Task: estimate the rev-vdW-DF2 result for the reaction Ti(CH3CH(CH3)O)4* → Ti(CH3CH(CH3)O)3(CH3C(CH3)O)* + H* on Al-terminated γ-TiAl(110) (remark: this method puts whole depositions too far uphill).
Answer: reaction energy (each species adsorbed separately) 0.24 eV

Q: What does r2SCAN+rVV10 give for Ru adatom on free-standing h-BN monolayer containing a four-atom nanopore (one N and its three nearest neighbours) with O in place of its 6 rim atoms (in its adsorbed configuration)?
A: The Bader charge of Ru is 0.23 e, the Hirshfeld moment of Ru is 1.92 μB, the net spin moment is 2 μB, the shortest Ru-N distance is 2.19 Å and the shortest Ru-B distance is 2.22 Å.

Q: What does ωB97X-D3(BJ) give for the transition state of the gas-phase silylation Ru(EtCp)2 + SiH4 → Ru(EtCp)(SiH3) + EtCpH (singlet path, step 1 of 2; EtCpH: 1-ethylcyclopentadiene)?
A: The H-C distance (bond that the reaction forms) is 2.81 Å and the H-C Mayer bond order (bond that the reaction forms) is 0.00.

Q: What does HSE06 give for a vacancy of Ti in rutile TiO2 (P42/mnm) (charge -3, spin 1/2, about C1 symmetry) (remark: this charge is never the stable one)?
A: The net spin on all the O atoms is 1.07 electrons and the net spin on all the Ti atoms is -0.07 electrons.

Task: estimate the RPBE at r2SCAN's lattice result for a defect pair of a substitutional boron impurity and a substitutional zinc impurity in diamond cubic Si (charge -1, C3v symmetry, local vibrational mode: the only one, 2-fold degenerate).
Answer: harmonic wavenumber (64-site cell, one k-point) 673 cm-1

Task: estimate the HSE06 result for a single Sb atom adsorbed on a suspended 2H-MoTe<sub>2</sub> monolayer (remark: such sites, shapes and spins missed their lab check).
Answer: Bader charge of the Sb atom (charge 0) -0.02 e, net spin moment (charge -1) 0.0 μB, distance from the Sb atom to its nearest neighbour, Te (charge -1) 2.62 Å, height of the Sb atom above the sheet's outer atomic plane (charge -1) 2.54 Å and Bader charge of the Sb atom (charge -1) -0.24 e

Task: estimate the rev-vdW-DF2 with HSE06 band edges result for a chlorine substitutional on oxygen in sinoite (Si<sub>2</sub>ON<sub>2</sub>) (using elemental reference phases for the atomic chemical potentials) (remark: not converged with the cell's size; not checked against measurements).
Answer: formation energy with Fermi level in mid gap 4.71 eV and most stable charge with Fermi level in mid gap 1 e

Q: What does r2SCAN+rVV10 give for Ta(NtBu)(NEt2)3 adsorbed on TiN(111), with a full layer of O in the places of the next N (adsorbed without dissociation, 0.68/nm²) (remark: an idealized termination; a bond of the surface opens)?
A: The shortest bond from adsorbate N to surface Ti is 2.07 Å, the largest change in Ta-N bond length on adsorption is 0.201 Å and the largest change in C-N bond length on adsorption is 0.054 Å.

Task: estimate the r2SCAN + T-matrix and Boltzmann transport result for a gallium substitutional on carbon in 4H-SiC (P6<sub>3</sub>mc, no. 186) (4H phase, 1×10²⁰ cm⁻³ defects on C h sites, charge state -1, without free-carrier scattering) (remark: this method missed its lab check on dopants that give free carriers; the defect's scattering is probably a little low).
Answer: lattice thermal conductivity at 300 K (perpendicular to c) 182 W/(m K) and lattice thermal conductivity at 300 K (along c) 163 W/(m K)

Task: estimate the ωB97M-V//r2SCAN+rVV10 result for the etch step (*O)3SiF + HF(g) → (*O)2SiF2 + *OH (HF breaking the Si-O back bond, with a neighbouring group of the surface as the proton's relay) on amorphous SiO2 with 4.1 OH per nm² (at a site where one Si atom starts bonded to F at 1.58, O at 1.60, O at 1.61, O at 1.63 Å, 1.45 nm² cell) (remark: r2SCAN+rVV10 missed its lab check on barriers; one patch of a glass that a learned potential made; one site of one small amorphous model; the reference surface relaxed to a lower form; the surface is metastable, as it has a lower form).
Answer: activation barrier (from the adsorbed state) 0.94 eV, transition-state energy (relative to the separated reactants) 0.40 eV and reverse barrier 1.74 eV

Q: What does r2SCAN give for an O atom (bonded to 2 In, 1 Ga and 1 Zn at 1.89 to 2.36 Å) in InGaZnO<sub>4</sub> in the amorphous phase (pristine structure from quench run 6) (remark: such values missed their lab check; a learned potential made the glass)?
A: The quadrupole coupling C_Q of ¹⁷O is 3.29 MHz and the field-gradient asymmetry η is 0.85.

Task: estimate the transition-state theory on r2SCAN+rVV10 (no better than guessing on published processes) result for the initial uptake of TaCl5 with no inhibitor on adsorbate-free W(110) against non-crystalline Si<sub>3</sub>N<sub>4</sub> with 4.3 NH<sub>2</sub> and 4.3 NH per square nanometre (precursor supplied at 10 Pa) (remark: this method missed its lab check on sticking probabilities; first steps on ideal surfaces, not a film's selectivity; one patch of a glass that a learned potential made; the slab has a lower form; this approach missed its lab check on selectivity; uptake on W(110) may be too high).
Answer: log10 of the uptake rate on W(110) over that on Si3N4 (250 °C) 0.0, log10 of the uptake rate on W(110) over that on Si3N4 (400 °C) 0.0 and log10 of the uptake rate on W(110) over that on Si3N4 (550 °C) 0.1

Q: What does HSE06 on r2SCAN+rVV10 geometries give for Yb in place of Li at the 180° domain wall on (11-20) in R3c LiNbO3 (the Y wall, charge +2, defect at (0.25, 0.25, 0.25) of the non-polar parent's rhombohedral cell, one defect per 82 Å² of wall) (remark: not checked against measurements)?
A: The barrier for the same area of wall without the defect is 0.219 eV.

Task: estimate the PBE0-D3(BJ)/SMD//B3LYP-D4 result for the Si–H cleavage reaction of Si(OH)F<sub>2</sub>-H with OH⁻ in water (3 added explicit waters, c(etchant) = 1 mol/L, along the associative path) (remark: this method missed its lab check).
Answer: Gibbs energy of the reactant complex relative to the separated reactants (25 °C) -35.4 kJ/mol, Gibbs energy of the first transition state relative to the separated reactants (Si-O forms and 2 H transfers, 25 °C) 17.1 kJ/mol, Gibbs energy of the first intermediate relative to the separated reactants (adduct, 25 °C) -48.6 kJ/mol, Gibbs energy of the second transition state relative to the separated reactants (Si-H breaks, 25 °C) 14.5 kJ/mol, Gibbs energy of the second intermediate relative to the separated reactants (with the bond broken and a new group on the center, 25 °C) -3.7 kJ/mol and Gibbs energy of the third transition state relative to the separated reactants (2 H transfers, 25 °C) 1.6 kJ/mol

Task: estimate the HSE06 result for wurtzite AlN co-doped with Zn (8.33% of cation sites) and Si (8.33% of cation sites) (fully relaxed Al<sub>40</sub>Zn<sub>4</sub>Si<sub>4</sub>N<sub>48</sub> supercell, one special quasi-random structure) (remark: not checked against measurements).
Answer: lattice constant a 3.103 Å and lattice constant c 4.984 Å

Task: estimate the PBE0-D3(BJ) result for gaseous [InMe2(OAc)]2.
Answer: In-C distance (centre to ligand) 2.131 Å, shortest In-O distance (centre to ligand) 2.162 Å, longest In-O distance (centre to ligand) 2.534 Å, intrinsic atomic orbital charge on the central In 1.09 e, Bader charge on the central In 1.49 e and distance between the two central atoms 3.984 Å

Q: What does r2SCAN give for an additional F atom in a-Ta<sub>4</sub>N<sub>5</sub> (averaged over cells) (remark: not checked against measurements; a most stable site has a host atom moved to another place, and a lower one may have been missed; an unconverged hop may be higher; a learned potential made the glass)?
A: The zero-point correction to the activation energy of diffusion is 0.00 eV.

Q: What does transition-state theory on rev-vdW-DF2//r2SCAN+rVV10 give for the reaction MoCl5 → MoCl4* + Cl* at a full inhibitor layer of 3-hexyne (bound by hexyne → C6H9* + ½ H2; 3.3 per nm²), less one molecule per cell, on clean Mo(110) (1.54 nm² supercell, gas pressure 10 Pa) (remark: not checked against measurements; an unconfirmed saddle; other bonds change too; with estimated vibrations)?
A: The log10 of the reverse rate constant in s⁻¹ (400 °C) is 7.5.

Task: estimate the scalar-relativistic ωB97M-V result for the isolated neutral Be–Ta diatomic system (lowest-energy electronic solution found, vs. two non-interacting atoms) (remark: not checked against measurements; lacks spin-orbit coupling, which matters here).
Answer: interaction energy (1.3 Å apart) 10.17 eV, interaction energy (1.4 Å apart) 6.856 eV, interaction energy (1.5 Å apart) 4.652 eV, interaction energy (1.6 Å apart) 3.178 eV, interaction energy (1.8 Å apart) 1.340 eV and interaction energy (2 Å apart) 0.031 eV

Task: estimate the RPBE on rescaled r2SCAN geometries result for N trapped at a vacancy of Cu in CuAl2 (I4/mcm) (N next to 4 Al, including the vacancy's formation, N taken from N2 gas, removed Cu referred to the pure element) (remark: not checked against measurements).
Answer: solution energy (without zero-point energy) 0.02 eV and solution energy (with zero-point energy from r2SCAN) 0.05 eV

Q: What does ωB97M-V//ωB97X-D3(BJ) give for gaseous CF3CF (remark: not checked against measurements)?
A: The adiabatic ionization energy is 10.37 eV.

Task: estimate the r2SCAN+rVV10//rev-vdW-DF2 result for the fragmentation of Ru(10-15)-bound SiN(C(CH<sub>3</sub>)(NCH<sub>3</sub>))(CH<sub>3</sub>) into adsorbed atomic silicon and adsorbed N,N'-dimethylacetamidinate (Me-amd) (Me-amd: N,N'-dimethylacetamidinate) (remark: the same calculation in rev-vdW-DF2 missed its lab check).
Answer: activation barrier from the adsorbed reactant 0.53 eV

Task: estimate the CCSD(T)//PBE0-D3(BJ) result for the gas-phase reaction SiMe3(NHMe) → SiHMe3 + HN=CH2 (remark: not checked against measurements).
Answer: reaction enthalpy at 298 K 158.5 kJ/mol

Task: estimate the rev-vdW-DF2 on r2SCAN+rVV10 geometries result for an isolated CO<sub>2</sub> molecule on a freestanding monolayer of hexagonal BN with a four-atom nanopore (one nitrogen atom and its three neighbors missing) whose 6 rim atoms are replaced by oxygen (remark: r2SCAN+rVV10 missed its lab check on the few such cases measured).
Answer: adsorption energy (in its physisorption well, negative if bound) -0.210 eV and energy relative to the free gas (in its well within the opening) 0.164 eV

Q: What does transition-state theory on rev-vdW-DF2//r2SCAN+rVV10 give for the reaction N-H* + SiH(NMe2)3 → N-Si(NMe2)3* + H2 (first ligand exchange) on β-Si<sub>3</sub>N<sub>4</sub>(0001) substrate with reactive-site densities of 6.0 NH<sub>2</sub>/nm² and 6.0 NH/nm² (A = 1.50 nm² per surface cell) (remark: r2SCAN+rVV10 missed its lab check on barriers)?
A: The log10 of the rate constant of crossing the barrier in s⁻¹ (from the adsorbed state, 100 °C) is -12.5, the log10 of the rate constant of crossing the barrier in s⁻¹ (from the adsorbed state, 200 °C) is -7.2, the log10 of the rate constant of crossing the barrier in s⁻¹ (from the adsorbed state, 300 °C) is -3.8 and the log10 of the rate constant of crossing the barrier in s⁻¹ (from the adsorbed state, 400 °C) is -1.4.

Q: What does B2GP-PLYP-D3(BJ)//ωB97X-D3(BJ) give for electron-impact dissociative attachment of AlClBr<sub>2</sub> gas forming AlBr<sub>2</sub> and Cl⁻ (remark: not checked against measurements)?
A: The thermochemical threshold energy at 0 K is 1.31 eV.

Task: estimate the r2SCAN on r2SCAN+rVV10 geometries result for a Br atom (bonded to 2 Ir of the surface; one of 2 alike) of reacted SiBr4 (split into Br2Si (on Ir) and 2 × Br (on Ir)) on clean Ir(111) (adsorbed at an areal density of 0.98/nm²) (remark: other products may be lower).
Answer: Bader charge of Br (ground state) -0.25 e, Bader charge of Br (with the core hole, counting its charge) 0.09 e, adsorbate's gain of Bader electrons with the core hole (which overstates the charge transfer) 0.75 and range of the initial-state Br 3d5/2 shifts over the like atoms (highest less lowest) 0.05 eV

Q: What does LDA on PBEsol geometries give for site-exchange disorder in TiSi (Pnma, no. 62) (LRO parameter 0.50, ordered = 1, random = 0) (remark: run without spin, though such a defect may be magnetic; the lattice partly rebuilt itself on relaxing; a cell changed shape, which a film might not allow)?
A: The density of states at the Fermi level is 0.71 states/(eV atom) and the energy above the perfect crystal is 0.372 eV/atom.

Task: estimate the B2GP-PLYP-D3(BJ)//ωB97X-D3(BJ) result for the gas-phase ion-pair formation e⁻ + TiCpMe → TiMe⁺ + Cp⁻ + e⁻ (remark: not checked against measurements).
Answer: thermochemical threshold energy at 0 K 8.93 eV

Task: estimate the r2SCAN+rVV10 with HSE06 band edges result for a potassium substitutional on tungsten in 2H-WS<sub>2</sub>.
Answer: highest stable charge 0.00 e

Task: estimate the r2SCAN result for Hf on Pt's site at the intrinsic stacking fault on (111) in Pt (Fm-3m) (remark: this method missed its lab check).
Answer: change in the fault energy per 1% of sites (estimated for a dilute random solution) -10.7 mJ/m²

Task: estimate the CCSD(T)//ωB97X-D3(BJ) result for the reaction Mo(OH)<sub>2</sub>(g) → Mo(OH)(g) + OH(g) (remark: not checked against measurements).
Answer: bond dissociation energy at 0 K 4.33 eV